W2CSi in P-6m2
functional: DFT (PBEsol)
orientation-averaged ρλ product: 15.22 10⁻¹⁶ Ω m²
in-plane ρλ product: 19.21 10⁻¹⁶ Ω m²
c-axis resistivity scaling figure of merit (ρ0λ): 10.75 10⁻¹⁶ Ω m²
Poisson's ratio (Voigt–Reuss–Hill average): 0.254
polycrystalline longitudinal sound velocity: 6.275 km s⁻¹
polycrystalline transverse sound velocity: 3.604 km s⁻¹

HfWN in P3m1
functional: DFT (PBEsol)
orientation-averaged ρλ product: 13.15 10⁻¹⁶ Ω m²
in-plane ρλ product: 13.51 10⁻¹⁶ Ω m²
c-axis resistivity scaling figure of merit (ρ0λ): 12.48 10⁻¹⁶ Ω m²
Poisson's ratio (Voigt–Reuss–Hill average): 0.276
polycrystalline longitudinal sound velocity: 5.359 km s⁻¹
polycrystalline transverse sound velocity: 2.979 km s⁻¹

RhCuTi2 in P4/mmm
functional: DFT (PBEsol)
orientation-averaged ρλ product: 8.845 10⁻¹⁶ Ω m²
in-plane ρλ product: 7.859 10⁻¹⁶ Ω m²
c-axis resistivity scaling figure of merit (ρ0λ): 11.81 10⁻¹⁶ Ω m²
Poisson's ratio (Voigt–Reuss–Hill average): 0.393
polycrystalline longitudinal sound velocity: 5.469 km s⁻¹
polycrystalline transverse sound velocity: 2.293 km s⁻¹

PdAuSnSb in P3m1
functional: r2SCAN meta-GGA
orientation-averaged ρλ product: 12.01 10⁻¹⁶ Ω m²
in-plane ρλ product: 10.64 10⁻¹⁶ Ω m²
c-axis resistivity scaling figure of merit (ρ0λ): 16.16 10⁻¹⁶ Ω m²
Poisson's ratio (Voigt–Reuss–Hill average): 0.367
polycrystalline longitudinal sound velocity: 3.662 km s⁻¹
polycrystalline transverse sound velocity: 1.681 km s⁻¹

WAlN2 in P3m1
functional: DFT (PBEsol)
orientation-averaged ρλ product: 11.81 10⁻¹⁶ Ω m²
in-plane ρλ product: 16.16 10⁻¹⁶ Ω m²
c-axis resistivity scaling figure of merit (ρ0λ): 7.677 10⁻¹⁶ Ω m²
Poisson's ratio (Voigt–Reuss–Hill average): 0.321
polycrystalline longitudinal sound velocity: 6.588 km s⁻¹
polycrystalline transverse sound velocity: 3.385 km s⁻¹

Ta2RuPt in I4/mmm
functional: DFT (PBEsol)
orientation-averaged ρλ product: 7.937 10⁻¹⁶ Ω m²
in-plane ρλ product: 6.695 10⁻¹⁶ Ω m²
c-axis resistivity scaling figure of merit (ρ0λ): 12.62 10⁻¹⁶ Ω m²
Poisson's ratio (Voigt–Reuss–Hill average): 0.344

TiCuAl2 in P-6m2
functional: DFT (PBEsol)
orientation-averaged ρλ product: 15.37 10⁻¹⁶ Ω m²
in-plane ρλ product: 11.17 10⁻¹⁶ Ω m²
c-axis resistivity scaling figure of merit (ρ0λ): 61.90 10⁻¹⁶ Ω m²
Poisson's ratio (Voigt–Reuss–Hill average): 0.242
polycrystalline longitudinal sound velocity: 6.803 km s⁻¹
polycrystalline transverse sound velocity: 3.971 km s⁻¹

VWCS in R3m
functional: DFT (PBEsol)
orientation-averaged ρλ product: 7.402 10⁻¹⁶ Ω m²
in-plane ρλ product: 7.610 10⁻¹⁶ Ω m²
c-axis resistivity scaling figure of merit (ρ0λ): 7.018 10⁻¹⁶ Ω m²
Poisson's ratio (Voigt–Reuss–Hill average): 0.318
polycrystalline longitudinal sound velocity: 5.865 km s⁻¹
polycrystalline transverse sound velocity: 3.030 km s⁻¹

TiIrAl in I4mm
functional: r2SCAN meta-GGA
orientation-averaged ρλ product: 15.04 10⁻¹⁶ Ω m²
in-plane ρλ product: 15.58 10⁻¹⁶ Ω m²
c-axis resistivity scaling figure of merit (ρ0λ): 14.08 10⁻¹⁶ Ω m²
Poisson's ratio (Voigt–Reuss–Hill average): 0.295
polycrystalline longitudinal sound velocity: 5.426 km s⁻¹
polycrystalline transverse sound velocity: 2.925 km s⁻¹

CuRhAl2 in P4/mmm
functional: DFT (PBEsol)
orientation-averaged ρλ product: 9.389 10⁻¹⁶ Ω m²
in-plane ρλ product: 8.148 10⁻¹⁶ Ω m²
c-axis resistivity scaling figure of merit (ρ0λ): 13.50 10⁻¹⁶ Ω m²
Poisson's ratio (Voigt–Reuss–Hill average): 0.342
polycrystalline longitudinal sound velocity: 6.007 km s⁻¹
polycrystalline transverse sound velocity: 2.946 km s⁻¹

RuIrAgCu in P3m1
functional: r2SCAN meta-GGA
orientation-averaged ρλ product: 7.300 10⁻¹⁶ Ω m²
in-plane ρλ product: 5.876 10⁻¹⁶ Ω m²
c-axis resistivity scaling figure of merit (ρ0λ): 14.16 10⁻¹⁶ Ω m²
Poisson's ratio (Voigt–Reuss–Hill average): 0.323
polycrystalline longitudinal sound velocity: 4.819 km s⁻¹
polycrystalline transverse sound velocity: 2.462 km s⁻¹

HfTiC in R3m
functional: DFT (PBEsol)
orientation-averaged ρλ product: 13.25 10⁻¹⁶ Ω m²
in-plane ρλ product: 11.62 10⁻¹⁶ Ω m²
c-axis resistivity scaling figure of merit (ρ0λ): 18.42 10⁻¹⁶ Ω m²
Poisson's ratio (Voigt–Reuss–Hill average): 0.259
polycrystalline longitudinal sound velocity: 5.240 km s⁻¹
polycrystalline transverse sound velocity: 2.989 km s⁻¹

TaNbGe in P3m1
functional: DFT (PBEsol)
orientation-averaged ρλ product: 13.58 10⁻¹⁶ Ω m²
in-plane ρλ product: 13.23 10⁻¹⁶ Ω m²
c-axis resistivity scaling figure of merit (ρ0λ): 14.35 10⁻¹⁶ Ω m²
Poisson's ratio (Voigt–Reuss–Hill average): 0.395
polycrystalline longitudinal sound velocity: 4.507 km s⁻¹
polycrystalline transverse sound velocity: 1.881 km s⁻¹

WSiC2 in R3m
functional: DFT (PBEsol)
orientation-averaged ρλ product: 15.49 10⁻¹⁶ Ω m²
in-plane ρλ product: 13.21 10⁻¹⁶ Ω m²
c-axis resistivity scaling figure of merit (ρ0λ): 23.66 10⁻¹⁶ Ω m²
Poisson's ratio (Voigt–Reuss–Hill average): 0.289
polycrystalline longitudinal sound velocity: 6.740 km s⁻¹
polycrystalline transverse sound velocity: 3.674 km s⁻¹

ZrTaC2 in P4/mmm
functional: DFT (PBEsol)
orientation-averaged ρλ product: 9.853 10⁻¹⁶ Ω m²
in-plane ρλ product: 10.16 10⁻¹⁶ Ω m²
c-axis resistivity scaling figure of merit (ρ0λ): 9.295 10⁻¹⁶ Ω m²
Poisson's ratio (Voigt–Reuss–Hill average): 0.206
polycrystalline longitudinal sound velocity: 7.385 km s⁻¹
polycrystalline transverse sound velocity: 4.495 km s⁻¹

TaTiRu2 in P4/mmm
functional: DFT (PBEsol)
orientation-averaged ρλ product: 9.406 10⁻¹⁶ Ω m²
in-plane ρλ product: 10.74 10⁻¹⁶ Ω m²
c-axis resistivity scaling figure of merit (ρ0λ): 7.529 10⁻¹⁶ Ω m²
Poisson's ratio (Voigt–Reuss–Hill average): 0.345
polycrystalline longitudinal sound velocity: 5.514 km s⁻¹
polycrystalline transverse sound velocity: 2.685 km s⁻¹

TaNbC in P3m1
functional: DFT (PBEsol)
orientation-averaged ρλ product: 27.09 10⁻¹⁶ Ω m²
in-plane ρλ product: 28.50 10⁻¹⁶ Ω m²
c-axis resistivity scaling figure of merit (ρ0λ): 24.64 10⁻¹⁶ Ω m²
Poisson's ratio (Voigt–Reuss–Hill average): 0.288
polycrystalline longitudinal sound velocity: 6.041 km s⁻¹
polycrystalline transverse sound velocity: 3.299 km s⁻¹

In2PSb in R-3m
functional: DFT (PBEsol)
orientation-averaged ρλ product: 10.97 10⁻¹⁶ Ω m²
in-plane ρλ product: 10.56 10⁻¹⁶ Ω m²
c-axis resistivity scaling figure of merit (ρ0λ): 11.90 10⁻¹⁶ Ω m²
Poisson's ratio (Voigt–Reuss–Hill average): 0.349
polycrystalline longitudinal sound velocity: 3.789 km s⁻¹
polycrystalline transverse sound velocity: 1.826 km s⁻¹

Hf2Li in I4/mmm
functional: DFT (PBEsol)
orientation-averaged ρλ product: 16.24 10⁻¹⁶ Ω m²
in-plane ρλ product: 15.71 10⁻¹⁶ Ω m²
c-axis resistivity scaling figure of merit (ρ0λ): 17.43 10⁻¹⁶ Ω m²
Poisson's ratio (Voigt–Reuss–Hill average): 0.234
polycrystalline longitudinal sound velocity: 3.001 km s⁻¹
polycrystalline transverse sound velocity: 1.767 km s⁻¹

ZrAu2 in I4/mmm
functional: DFT (PBEsol)
orientation-averaged ρλ product: 30.67 10⁻¹⁶ Ω m²
in-plane ρλ product: 27.00 10⁻¹⁶ Ω m²
c-axis resistivity scaling figure of merit (ρ0λ): 42.13 10⁻¹⁶ Ω m²
Poisson's ratio (Voigt–Reuss–Hill average): 0.399

AgCuAl in P3m1
functional: DFT (PBEsol)
orientation-averaged ρλ product: 9.029 10⁻¹⁶ Ω m²
in-plane ρλ product: 8.984 10⁻¹⁶ Ω m²
c-axis resistivity scaling figure of merit (ρ0λ): 9.120 10⁻¹⁶ Ω m²
Poisson's ratio (Voigt–Reuss–Hill average): 0.353
polycrystalline longitudinal sound velocity: 4.789 km s⁻¹
polycrystalline transverse sound velocity: 2.283 km s⁻¹

PtCuAl in P3m1
functional: DFT (PBEsol)
orientation-averaged ρλ product: 8.172 10⁻¹⁶ Ω m²
in-plane ρλ product: 8.445 10⁻¹⁶ Ω m²
c-axis resistivity scaling figure of merit (ρ0λ): 7.678 10⁻¹⁶ Ω m²
Poisson's ratio (Voigt–Reuss–Hill average): 0.344
polycrystalline longitudinal sound velocity: 4.679 km s⁻¹
polycrystalline transverse sound velocity: 2.284 km s⁻¹

TaRhRu2 in P4/mmm
functional: r2SCAN meta-GGA
orientation-averaged ρλ product: 5.886 10⁻¹⁶ Ω m²
in-plane ρλ product: 5.791 10⁻¹⁶ Ω m²
c-axis resistivity scaling figure of merit (ρ0λ): 6.086 10⁻¹⁶ Ω m²
Poisson's ratio (Voigt–Reuss–Hill average): 0.287
polycrystalline longitudinal sound velocity: 5.932 km s⁻¹
polycrystalline transverse sound velocity: 3.243 km s⁻¹

Zr2CB in P-3m1
functional: r2SCAN meta-GGA
orientation-averaged ρλ product: 12.08 10⁻¹⁶ Ω m²
in-plane ρλ product: 16.16 10⁻¹⁶ Ω m²
c-axis resistivity scaling figure of merit (ρ0λ): 8.023 10⁻¹⁶ Ω m²
Poisson's ratio (Voigt–Reuss–Hill average): 0.262
polycrystalline longitudinal sound velocity: 7.418 km s⁻¹
polycrystalline transverse sound velocity: 4.214 km s⁻¹